DFT results

Compound	Symmetry	Case	Method	Remark	Result	experiment
Cd2Ni3Co3C2	P4mm, #99	-	MACE-MPA-0 (machine-learned potential)	-	shear modulus (Hill average) 68.98 GPa; Young's modulus (Hill average) 182.2 GPa; energy relative to the Pmmm order -10.40 meV/atom; Poisson's ratio (Hill average) 0.321; longitudinal speed of sound in a polycrystal 5.454 km/s; transverse speed of sound in a polycrystal 2.803 km/s	-
BaPbO2	R-3m	-	PBE+D3(BJ)	-	shear modulus (Hill average) 14.01 GPa; Young's modulus (Hill average) 37.79 GPa; elastic constant C11 52.06 GPa; elastic constant C12 20.19 GPa; elastic constant C13 31.44 GPa; elastic constant C33 156.1 GPa	-
Mn6InGaC2	P4/mmm	-	MACE-MPA-0 (machine-learned potential)	-	shear modulus (Hill average) 88.69 GPa; Young's modulus (Hill average) 223.5 GPa; elastic constant C11 277.7 GPa; elastic constant C12 95.65 GPa; elastic constant C13 93.28 GPa; elastic constant C33 275.7 GPa	-
NbAs	I41md, #109	-	PBEsol	doubtful	shear modulus (Hill average) 91.76 GPa; elastic constant C44 85.89 GPa	-
FeNbSb half-Heusler	-	-	LDA	-	shear modulus (Hill average) 93.42 GPa; Young's modulus (Hill average) 242.5 GPa; elastic constant C11 364.6 GPa; elastic constant C12 117.9 GPa; elastic constant C44 77.48 GPa	-
Ta2I	C2/m, #12	-	PET-MAD-S 1.6 (machine-learned potential)	-	shear modulus (Hill average) 57.93 GPa; Young's modulus (Hill average) 148.3 GPa; Poisson's ratio (Hill average) 0.280; longitudinal speed of sound in a polycrystal 3.875 km/s; transverse speed of sound in a polycrystal 2.142 km/s; elastic Debye temperature 255.8 K	-
ordered Al2Mg0.5Zn0.5S4	F-43m, #216	-	MACE-MPA-0 (machine-learned potential)	-	shear modulus (Hill average) 40.43 GPa; Young's modulus (Hill average) 105.6 GPa; elastic constant C11 122.4 GPa; elastic constant C12 74.57 GPa; elastic constant C44 57.44 GPa; Poisson's ratio (Hill average) 0.306	-
CdSe	Fm-3m, #225	started as Pmmn	PBE+D3(BJ)	-	shear modulus (Hill average) 31.04 GPa; Young's modulus (Hill average) 81.06 GPa; energy relative to the wurtzite structure 53.40 meV/atom	CdSe (P63mc): shear modulus = 15.3 GPa, Young's modulus = 42 GPa
ordered YIn0.5Ga0.5S3	P-6m2, #187	-	MACE-MPA-0+D3(BJ) (machine-learned potential)	-	shear modulus (Hill average) 16.84 GPa; Young's modulus (Hill average) 47.03 GPa; elastic constant C11 90.20 GPa; elastic constant C12 73.48 GPa; elastic constant C13 63.72 GPa; elastic constant C33 100.0 GPa	-
AuCu3-type Sn3Y	Pm-3m, #221	-	MACE-MPA-0 (machine-learned potential)	-	shear modulus (Hill average) 18.09 GPa; Young's modulus (Hill average) 49.36 GPa; elastic constant C11 73.11 GPa; elastic constant C12 54.14 GPa; elastic constant C44 27.83 GPa; Poisson's ratio (Hill average) 0.364	-
Al4YN5	R-3m, #166	-	PET-OMat-S (machine-learned potential)	-	shear modulus (Hill average) 140.1 GPa; Young's modulus (Hill average) 343.6 GPa; elastic constant C11 409.5 GPa; elastic constant C12 127.2 GPa; elastic constant C13 72.43 GPa; elastic constant C33 522.0 GPa	-
Rb2HfCl6	Fm-3m	on the lattice of Cs2HfCl6	PBEsol	-	shear modulus (Hill average) 6.31 GPa; Young's modulus (Hill average) 15.77 GPa; elastic constant C11 17.14 GPa; elastic constant C12 7.14 GPa; elastic constant C44 7.38 GPa	-
Al2Sc6CN	Fm-3m, #225	-	PET-OMat-S (machine-learned potential)	-	shear modulus (Hill average) 84.92 GPa; Young's modulus (Hill average) 199.0 GPa; elastic constant C11 217.4 GPa; elastic constant C12 42.90 GPa; elastic constant C44 83.39 GPa	-
ordered TiNCl0.5Br0.5	Pmm2, #25	-	PBE+D3(BJ)	-	shear modulus (Hill average) 34.76 GPa; Young's modulus (Hill average) 83.73 GPa; Poisson's ratio (Hill average) 0.204	-
MoZrTi2C4	P2/m, #10	-	PET-MAD-S 1.6 (machine-learned potential)	-	shear modulus (Hill average) 160.4 GPa; Young's modulus (Hill average) 397.4 GPa; Poisson's ratio (Hill average) 0.239; longitudinal speed of sound in a polycrystal 8.603 km/s; transverse speed of sound in a polycrystal 5.040 km/s; elastic Debye temperature 750.8 K	-
Ni2CoFe3	P3m1, #156	-	EAM (force field)	-	shear modulus (Hill average) 42.96 GPa; Young's modulus (Hill average) 116.7 GPa; elastic constant C11 209.5 GPa; elastic constant C12 150.8 GPa; elastic constant C13 65.91 GPa; elastic constant C33 256.9 GPa	-